Simulation summary

hexagonal Ba2H3NO6 (space group P-62m, no. 189), Na substitutional on Ba (Na_Ba), 1 in 4 by DFT (PBEsol) (remark: doubtful: a reported test of magnetic order or of stability may not show what is said of it) → unit-cell edge length a 6.805 Å, length of lattice vector c 3.646 Å, average nearest-neighbor distance at the 15-coordinate dopant site 2.786 Å, relative change in volume per atom -6.055 %
CaCl2-type titanium dioxide (space group Pnnm, no. 58), N substitutional on O (N_O), under -1.5% of biaxial strain in the (100) plane, 1 in 32 by DFT (PBE) → unit-cell edge length a 4.574 Å, b-axis length 4.746 Å, length of lattice vector c 2.919 Å, average nearest-neighbor distance at the 3-coordinate dopant site 2.011 Å, relative change in volume per atom 0.356 %
Al4Se3S (space group P3m1) by r2SCAN+D3(BJ) → unit-cell edge length a 3.696 Å, length of lattice vector c 16.29 Å
rhombohedral C4Si (space group R-3m, no. 166) by DFT (PBEsol) → unit-cell edge length a 2.758 Å, length of lattice vector c 34.27 Å, mass per unit volume 3.360 g cm⁻³, nearest-neighbor distance averaged over all atoms 1.605 Å, shortest nearest-neighbor distance 1.531 Å
tetragonal ruthenium dioxide (space group P4_2/mnm, no. 136) by r2SCAN meta-GGA → unit-cell edge length a 4.483 Å, length of lattice vector c 3.113 Å, mass per unit volume 7.064 g cm⁻³, nearest-neighbor distance averaged over all atoms 1.936 Å, shortest nearest-neighbor distance 1.936 Å; vs measured: a = 4.52, c = 3.12 Å (C4 (rutile) type), density = 7.05 g/cm³ (tetragonal, 298 K)
trigonal Sn2Ge5Si (space group P3m1, no. 156), P substitutional on Ge (P_Ge) (site 1 of 5), 5% P by r2SCAN meta-GGA → unit-cell edge length a 4.129 Å, length of lattice vector c 13.68 Å, average nearest-neighbor distance at the 4-coordinate dopant site 2.544 Å, relative change in volume per atom -0.466 %
monoclinic NiSeS (space group P2_1/c, no. 14) by DFT (PBEsol) → unit-cell edge length a 5.736 Å, b-axis length 5.660 Å, length of lattice vector c 5.714 Å, mass per unit volume 6.077 g cm⁻³, nearest-neighbor distance averaged over all atoms 2.285 Å, conventional-cell β 90.34 degrees
rhombohedral KO3Br (space group R3m, no. 160) by DFT (PBE) → unit-cell edge length a 6.049 Å, length of lattice vector c 8.870 Å, mass per unit volume 2.960 g cm⁻³, nearest-neighbor distance averaged over all atoms 1.924 Å, shortest nearest-neighbor distance 1.685 Å; vs measured: a = 6.015, c = 8.142 Å (KBrO3 type), density = 3.27 g/cm³ (hexagonal, 298 K)